Calculated properties

| Formula | System | Functional | Remark | Result |
|---|---|---|---|---|
| polar orthorhombic (Pca21) HfO2 with In on 6.25% of the cation sites and compensating vacancies on 1.56% of the O sites | (001) film at 0% biaxial strain, one quasi-random Hf30In2O63 cell, uniform polarization reversal with the polar and spacer layers swapping roles | r2SCAN+rVV10 | - | mean travel of the anions relative to the cations 0.546 Å; effective charge of an anion over its travel -1.94 e |
| tetragonal rutile stannic oxide | complex formed by a Ta atom occupying a Sn lattice site and a Ga atom occupying a Sn lattice site (Ta_Sn–Ga_Sn), charge +1, spin 1/2, about Cs symmetry, nucleus: Sn with 6 O at 2.05 to 2.09 Å, 4.86 Å from the atom with the most spin, mean of 2 alike | DD-PBE0 on HSE06 geometries | the isotropic part lacks core polarization | isotropic ¹¹⁹Sn hyperfine coupling a 12.3 MHz; axial ¹¹⁹Sn hyperfine coupling b (A∥ = a + 2b) -0.63 MHz |
| surface reaction AlH(CH3)2I* → AlH(CH3)2* + I* over η2-CuAl(001) (Al/Cu termination, b < c < a setting) | - | rev-vdW-DF2 | - | Al-I distance in the transition state (breaking bond) 3.03 Å; magnitude of the transition state's imaginary frequency (rigid slab) 61 cm-1; net Bader charge on the adsorbate in the transition state -0.89 e; zero-point correction to the forward barrier 0.01 eV |
| clean W(110) | C atom (bonded to H and 2 C, and to 2 W of the surface; C-C 1.45 to 1.47 Å, C-surface W 2.37 to 2.52 Å) of intact adsorbed benzotriazole, coverage 0.88 per nm² | PBEsol ΔSCF on r2SCAN+rVV10 geometries | its lab check passed, but had no case like this | core-level C 1s binding energy (from the Fermi level, calibrated to one measured line) 285.04 eV |